Simulation summary

r²SCAN run on AlAs2Li3Mo2O14 (space group P-1), at 300 K finished: third-order anharmonic force in classically sampled thermal configurations as a percent of the harmonic force = 14, percent 4-phonon contribution to τ⁻¹ of heat-carrying phonons = 21, percentage of κ_lat carried by phonon coherences = 33
r2SCAN+rVV10 run on Br4NbORb (space group C2), at 300 K finished: third-order anharmonic force in classically sampled thermal configurations as a percent of the harmonic force = 20, percent 4-phonon contribution to τ⁻¹ of heat-carrying phonons = 19, percentage of κ_lat carried by phonon coherences = 8